Calculated properties

[r2SCAN] tetragonal PdSe (P4_2/mmc): elastic tensor component C13 = 89.70 GPa, elastic tensor component C33 = 194.5 GPa, elastic tensor component C44 = 7.69 GPa, ν (Hill average) = 0.427, longitudinal wave velocity of the polycrystalline aggregate = 3.915 km s⁻¹, S-wave velocity of the polycrystalline material = 1.398 km s⁻¹
[RPBE] orthorhombic Ru3Si3VZr2 (Amm2), +5.4% [100]/[010] shear strain: N(E) within ~0.2 eV of E_F = 0.615 states/eV per atom, DOS spin polarization near E_F = 24.51 %, max. atomic spin moment m_s = 1.079 μ_B
[RPBE] rock salt HfN, ε = -3% along [001], all other strain components zero: softest optical mode frequency at q = 0 (negative if unstable) = 461.8 cm⁻¹
[LAK] γ-CMo: N(E) within ~0.2 eV of E_F = 0.194 states/eV per atom, mean magnitude of the group velocity on the Fermi surface = 5.524 10⁵ m/s